Computed values

According to r²SCAN+rVV10, one H2 molecule in In₂O₃ in the amorphous state (static geometry at the minimum-energy site of one simulation cell, centre 2.63 Å from the closest atom of the guest-free glass, closest contact H···O = 2.37 Å) (remark: a learned potential made the glass; for the intact gas, which may also react with the glass) has a harmonic vibrational frequency of the guest's highest mode with the glass atoms frozen of 4180 cm-1, an ω_harm of the guest (2nd highest mode, fixed host) of 580 cm-1, a 3rd highest guest harmonic frequency in the frozen-host approximation of 510 cm-1, a harmonic vibrational frequency of the guest's 4th highest mode with the glass atoms frozen of 430 cm-1, a harmonic vibrational frequency of the guest's 5th highest mode with the glass atoms frozen of 380 cm-1 and a harmonic vibrational frequency of the guest's 6th highest mode with the glass atoms frozen of 290 cm-1.
According to r²SCAN+rVV10, one N2 molecule in Hf₂Si₂O₅N₂ in the amorphous state (static geometry at the minimum-energy site of one simulation cell, centre 2.39 Å from the closest atom of the guest-free glass, closest contact N···Hf = 2.45 Å) (remark: a learned potential made the glass) has a harmonic vibrational frequency of the guest's highest mode with the glass atoms frozen of 2450 cm-1, an ω_harm of the guest (2nd highest mode, fixed host) of 370 cm-1, a 3rd highest guest harmonic frequency in the frozen-host approximation of 270 cm-1, a harmonic vibrational frequency of the guest's 4th highest mode with the glass atoms frozen of 230 cm-1, a harmonic vibrational frequency of the guest's 5th highest mode with the glass atoms frozen of 190 cm-1 and a harmonic vibrational frequency of the guest's 6th highest mode with the glass atoms frozen of 140 cm-1.
According to r²SCAN+rVV10, one Ne atom in MgSiO₃ in the amorphous state (at one cell's bottleneck, in a ring of 3 Mg, 3 Si and 6 O atoms, centred 1.6 Å from the nearest atom of the undisturbed glass, closest contact Ne to Mg 2.13 Å, at the transition state) (remark: a learned potential made the glass) has a harmonic vibrational frequency of the guest's highest mode with the glass atoms frozen of 430 cm-1 and an ω_harm of the guest (2nd highest mode, fixed host) of 260 cm-1.
At the r²SCAN+rVV10 level, one H2 molecule in Ta₃N₅ in the amorphous state (at one cell's bottleneck, in a ring of 4 Ta and 4 N atoms, centred 1.98 Å from the nearest atom of the undisturbed glass, closest contact H to N 1.89 Å, at the transition state) (remark: a learned potential made the glass; for the intact gas, which may also react with the glass) shows a harmonic vibrational frequency of the guest's highest mode with the glass atoms frozen of 4010 cm-1, an ω_harm of the guest (2nd highest mode, fixed host) of 1080 cm-1, a 3rd highest guest harmonic frequency in the frozen-host approximation of 930 cm-1, a harmonic vibrational frequency of the guest's 4th highest mode with the glass atoms frozen of 720 cm-1 and a harmonic vibrational frequency of the guest's 5th highest mode with the glass atoms frozen of 600 cm-1.
At the r²SCAN+rVV10 level, one triplet O2 molecule in Y₂Si₂O₇ in the amorphous state (static geometry at the minimum-energy site of one simulation cell, centre 2.36 Å from the closest atom of the guest-free glass, closest contact O···Y = 2.55 Å) (remark: a learned potential made the glass; the search can miss sites where the gas takes an electron or reacts) shows a harmonic vibrational frequency of the guest's highest mode with the glass atoms frozen of 1570 cm-1, an ω_harm of the guest (2nd highest mode, fixed host) of 230 cm-1, a 3rd highest guest harmonic frequency in the frozen-host approximation of 210 cm-1, a harmonic vibrational frequency of the guest's 4th highest mode with the glass atoms frozen of 160 cm-1, a harmonic vibrational frequency of the guest's 5th highest mode with the glass atoms frozen of 130 cm-1 and a harmonic vibrational frequency of the guest's 6th highest mode with the glass atoms frozen of 110 cm-1.
At the r²SCAN+rVV10 level, one Ne atom in TiSi₂O₆ in the amorphous state (at one cell's bottleneck, in a ring of 2 Ti, 4 Si and 6 O atoms, centred 1.91 Å from the nearest atom of the undisturbed glass, closest contact Ne to O 2.45 Å, at the transition state) (remark: a learned potential made the glass) shows a harmonic vibrational frequency of the guest's highest mode with the glass atoms frozen of 260 cm-1 and an ω_harm of the guest (2nd highest mode, fixed host) of 150 cm-1.
According to r²SCAN+rVV10, one Ar atom in amorphous Na2Si2O5 (at one cell's bottleneck, in a ring of 2 Na, 4 Si and 6 O atoms, centred 2.13 Å from the nearest atom of the undisturbed glass, closest contact Ar to Na 2.53 Å, at the transition state) (remark: a learned potential made the glass; bonds of the glass change) has a harmonic vibrational frequency of the guest's highest mode with the glass atoms frozen of 250 cm-1 and an ω_harm of the guest (2nd highest mode, fixed host) of 220 cm-1.
At the r²SCAN+rVV10 level, one Ne atom in Ta₂O₅ in the amorphous state (static geometry at the minimum-energy site of one simulation cell, centre 2.82 Å from the closest atom of the guest-free glass, closest contact Ne···O = 2.83 Å) (remark: a learned potential made the glass) shows a harmonic vibrational frequency of the guest's highest mode with the glass atoms frozen of 120 cm-1, an ω_harm of the guest (2nd highest mode, fixed host) of 80 cm-1 and a 3rd highest guest harmonic frequency in the frozen-host approximation of 50 cm-1.
According to r²SCAN+rVV10, one H2 molecule in La₂Si₂O₇ in the amorphous state (static geometry at the minimum-energy site of one simulation cell, centre 2.39 Å from the closest atom of the guest-free glass, closest contact H···O = 2.21 Å) (remark: a learned potential made the glass) has a harmonic vibrational frequency of the guest's highest mode with the glass atoms frozen of 4310 cm-1, an ω_harm of the guest (2nd highest mode, fixed host) of 590 cm-1, a 3rd highest guest harmonic frequency in the frozen-host approximation of 550 cm-1, a harmonic vibrational frequency of the guest's 4th highest mode with the glass atoms frozen of 420 cm-1, a harmonic vibrational frequency of the guest's 5th highest mode with the glass atoms frozen of 400 cm-1 and a harmonic vibrational frequency of the guest's 6th highest mode with the glass atoms frozen of 260 cm-1.
According to r²SCAN+rVV10, one Ar atom in Sc₂O₃ in the amorphous state (static geometry at the minimum-energy site of one simulation cell, centre 2.08 Å from the closest atom of the guest-free glass, closest contact Ar···O = 2.66 Å) (remark: a learned potential made the glass; bonds of the glass change) has a harmonic vibrational frequency of the guest's highest mode with the glass atoms frozen of 210 cm-1, an ω_harm of the guest (2nd highest mode, fixed host) of 180 cm-1 and a 3rd highest guest harmonic frequency in the frozen-host approximation of 150 cm-1.
At the r²SCAN+rVV10 level, one N2 molecule in amorphous Nb2O5 (at one cell's bottleneck, in a ring of 6 Nb and 6 O atoms, centred 1.72 Å from the nearest atom of the undisturbed glass, closest contact N to O 2.41 Å, at the transition state) (remark: a learned potential made the glass) shows a harmonic vibrational frequency of the guest's highest mode with the glass atoms frozen of 2450 cm-1, an ω_harm of the guest (2nd highest mode, fixed host) of 350 cm-1, a 3rd highest guest harmonic frequency in the frozen-host approximation of 310 cm-1, a harmonic vibrational frequency of the guest's 4th highest mode with the glass atoms frozen of 240 cm-1 and a harmonic vibrational frequency of the guest's 5th highest mode with the glass atoms frozen of 160 cm-1.
At the r²SCAN+rVV10 level, one triplet O2 molecule in ZrO₂ in the amorphous state (at the TS, bottleneck of one cell, d(center–nearest atom) = 1.53 Å in the unperturbed host, guest–host d_min = 2.12 Å for O···Zr) (remark: a learned potential made the glass; bonds of the glass change; the search can miss sites where the gas takes an electron or reacts; for the intact gas, which may also react with the glass; the gas reacts beyond the saddle; a lower path may be missing) shows a harmonic vibrational frequency of the guest's highest mode with the glass atoms frozen of 1310 cm-1, an ω_harm of the guest (2nd highest mode, fixed host) of 570 cm-1, a 3rd highest guest harmonic frequency in the frozen-host approximation of 320 cm-1, a harmonic vibrational frequency of the guest's 4th highest mode with the glass atoms frozen of 290 cm-1 and a harmonic vibrational frequency of the guest's 5th highest mode with the glass atoms frozen of 240 cm-1.